Simulation summary

With r²SCAN+rVV10, we obtain for near-interface O vacancy in Al<sub>2</sub>SiO<sub>5</sub>/GaN(0001) (0.8 Å into the amorphous Al2SiO5 from interface 1, the Ga face, (0001), of GaN against Al2SiO5, total charge 0, reaction: the O vacancy + H2 → 2 H on its cations) (remark: one path at one site in one model; the reactants have a lower arrangement; not checked against measurements) an energy of the initial state relative to the neutral site alone and H2 in the gas of 0.82 eV.